Compound, Space group, System, Functional, Remark, Result
tetragonal CoSiTi, P4/nmm, "neutral point defect Si(Co), 24-atom supercell, referenced to the pure elements", DFT-PBEsol, -, E_f 0.4 eV
Cs2TlMnCl6, Fm-3m, -, DFT-PBEsol, -, net magnetization 0.4 μ_B/atom
trigonal Mn3O14P2Pb3Te, P321, "neutral point defect Te(Pb), 46-atom supercell, referenced to the pure elements", DFT-r2SCAN, not the ground state, E_f 2.9 eV
tetragonal AlMoRu2, P4/mmm, "(1 1 0)-oriented surface, t_film = 6.3 Å", DFT-HSE06, doubtful: it includes the strain energy of another functional's geometry, E_surf 2.8 J/m2